At the PET-OMat-S (machine-learned potential) level, the point defect Te_Mo^{0} (3-fold site) in Mo3VS4Te4 in Imm2 (24-atom supercell, referenced to the pure elements) (remark: doubtful: it includes the strain energy of another functional's geometry) shows an E_form of 4.48 eV.

According to r²SCAN, a neutral Te vacancy in Pb2CdSe2Te in Immm (30-atom cell, from the pure elements) has an E_form of 2.23 eV.

At the r²SCAN level, the point defect V_Cu^{0} (site 2 of 4) in Mg3YCu8 in Cm (36-atom supercell, referenced to the pure elements) shows an E_form of 1.24 eV.

At the BEEF-vdW level, a neutral H interstitial in Rh3Bi2S2 in I213 (28-atom cell, from the pure elements) (remark: doubtful: it includes the strain energy of another functional's geometry) shows an E_form of 0.81 eV.

According to SevenNet-l3i5 (machine-learned potential), the point defect Zn_Si^{0} (next to 1 Si and 2 Zn) in Y3Zn2Si4 in C2/m (27-atom supercell, referenced to the pure elements) has an E_form of 0.21 eV.

According to MACE-MPA-0 (machine-learned potential), the point defect V_O^{0} (6-fold site) in Cd6SnO8 in Fm-3m (30-atom supercell, referenced to the pure elements) has an E_form of 3.45 eV.

According to r²SCAN, the point defect V_Te^{0} (site 2 of 2) in Hg4SeTe3 in Pmn21 (32-atom supercell, referenced to the pure elements) (remark: doubtful: it includes the strain energy of another functional's geometry) has an E_form of 1.11 eV.

At the HSE06 level, the point defect V_Se^{0} (site 3 of 3) in Cd6ZnS4Se3 in R3m (42-atom supercell, referenced to the pure elements) (remark: doubtful: it includes the strain energy of another functional's geometry) shows an E_form of 2.88 eV.

According to PET-OMat-S (machine-learned potential), the point defect La_Ga^{0} (5-fold site) in LaRhGa3 in I4mm (25-atom supercell, referenced to the pure elements) has an E_form of 1.18 eV.

At the PBEsol level, a neutral He interstitial in CsRbAuP in Ama2 (32-atom cell, from the pure elements) shows an E_form of 0.61 eV.

At the PET-OMat-S+D3(BJ) (machine-learned potential) level, the point defect V_In^{0} (site 3 of 4) in In4Ga2PAs5 in Pmm2 (24-atom supercell, referenced to the pure elements) shows an E_form of 3.02 eV.

At the r2SCAN+SOC level, the point defect V_Ti^{0} (site 2 of 5) in Ti5Mo3N4 in Pmm2 (24-atom supercell, referenced to the pure elements) (remark: doubtful: it includes the strain energy of another functional's geometry) shows an E_form of 3.44 eV.

According to PET-OMat-S (machine-learned potential), the point defect Pd_i^{0} in LaPdCd in P31m (27-atom supercell, referenced to the pure elements) has an E_form of 0.72 eV.

At the r2SCAN+rVV10 level, the point defect V_Rb^{0} (site 2 of 3) in Rb3BiF6 in R3 (30-atom supercell, referenced to the pure elements) shows an E_form of 5.10 eV.

At the PET-OMat-S (machine-learned potential) level, the point defect La_Co^{0} (6-fold site) in La3Co2In4 in P3 (27-atom supercell, referenced to the pure elements) shows an E_form of 0.94 eV.

According to HSE06, the point defect v_W^{0} in V3WMo4 in P4/mmm (32-atom supercell, referenced to the pure elements) (remark: doubtful: it includes the strain energy of another functional's geometry) has an E_form of 4.44 eV.

According to r2SCAN+rVV10, a neutral Ge-on-Te antisite (site 2 of 7) in ScGeSb3Te7 in P3m1 (36-atom cell, from the pure elements) has an E_form of 1.54 eV.

At the SevenNet-l3i5 (machine-learned potential) level, the point defect Sn_Ti^{0} in TiMn4Sn in F-43m (24-atom supercell, referenced to the pure elements) shows an E_form of 2.33 eV.

At the r2SCAN+SOC level, a neutral Ca vacancy in Ca2Pt4Zn3Sn in P-4m2 (30-atom cell, from the pure elements) (remark: doubtful: it includes the strain energy of another functional's geometry) shows an E_form of 3.87 eV.

According to HSE06, the point defect Cu_i^{0} in Gd3AlO6 in Cmc21 (40-atom supercell, referenced to the pure elements) (remark: doubtful: it includes the strain energy of another functional's geometry) has an E_form of 4.95 eV.

According to r2SCAN+rVV10, the point defect H_i^{0} in rhombohedral boron nitride (64-atom supercell, B-rich conditions) has an E_form of 3.42 eV.

According to PBEsol, a neutral P-on-Ga antisite in GaAlP2 in P21/m (32-atom cell, from the pure elements) has an E_form of 1.73 eV.

According to r²SCAN, the point defect V_O^{0} (next to 6 Zn) in MgZn5O6 in C2/m (36-atom supercell, referenced to the pure elements) has an E_form of 4.70 eV.

According to r²SCAN, the point defect V_Ru^{0} in Sr2GdRuO6 in P21/c (40-atom supercell, referenced to the pure elements) (remark: not the ground state; doubtful: it includes the strain energy of another functional's geometry) has an E_form of 10.20 eV.